At the r2SCAN meta-GGA level, P incorporated on the O sublattice in monoclinic gallium oxide (on the O site with 4 Ga neighbours at a mean 2.01 Å, net spin 1 μB at charge +4 and 0 μB at charge +3) (remark: it has rearranged away from the named sites; one charge is never the lowest (negative U); the same atoms are lower as another defect; an unsure charge correction) shows a mass-weighted displacement ΔQ between the charge states (+4/+3) of 7.28 amu^½ Å and a largest displacement of an atom between the charge states (+4/+3) of 0.78 Å. According to DD-r²SCAN, the Cd–vacancy complex (Cd_{Ga}–Vac_{Ga}) in GaN (gallium nitride) (net spin 2 μB at charge -2 and 1 μB at charge -3) (remark: the pair isn't bound at some charges) has a mass-weighted displacement ΔQ between the charge states (-2/-3) of 1.71 amu^½ Å and a largest displacement of an atom between the charge states (-2/-3) of 0.10 Å.